First-principles data

- Hf4IrAu (P4/mmm): LDA V/N 18.6 Å3/atom
- Ru2CoAl3 (P4/mmm): r2SCAN+rVV10 V/N 12.6 Å3/atom
- Heusler YCu2In (Fm-3m): PET-OMAD-S (machine-learned potential) shear modulus (VRH average) 36.76 GPa, Young's modulus (Voigt–Reuss–Hill average) 97.11 GPa, single-crystal elastic constant C11 128.1 GPa, single-crystal elastic constant C12 71.53 GPa, single-crystal elastic constant C44 43.80 GPa, Poisson's ratio νH in the Hill approximation 0.321
- SnSi2Ge4C (Pm): PET-MAD-S 1.6 (machine-learned potential) longitudinal acoustic velocity (polycrystalline average) 5.410 km/s, aggregate shear-wave velocity VS 3.150 km/s, θD from elastic constants 381.7 K